marcasite-type osmium diantimonide (+2% uniaxial strain along [100]) was studied in DFT (r2SCAN), where its average electron effective mass equals 0.61 m_0.

Within DFT-PBE, ordered Mg0.5Cd0.5Se (P3m1, no. 156) (remark: doubtful) is found to have an ε_∞ (isotropic average) of 5.834.

PbSSeSn (Amm2, no. 38) was studied in rev-vdW-DF2 (remark: doubtful), where its average electron effective mass equals 0.22 m_0.

O8STe3Y8 (P4/mmm, no. 123) was studied in MACE-MPA-0 (machine-learned potential) (remark: without LO-TO splitting), where its highest Γ-point phonon frequency equals 532 cm^-1.

Within hybrid DFT (HSE06), O6Sc2SrTi (R3, no. 146) is found to have a calculated E_g^dir of 5.189 eV.

C4Si3Ta (P3m1, no. 156) (-3% uniaxial strain along [11-20]) was studied in WC, where its calculated band-gap energy equals 0.00 eV.

AuCl6K2P (Fm-3m, no. 225) was studied in DFT (r2SCAN), where its electronic DOS in a window of about ±0.2 eV centered on the Fermi energy equals 0.068 states/eV per atom.

Within PBEsol+D3, InGaSe2 (P-3m1) is found to have a m_h* (harmonic average over directions) of 0.131 m_0.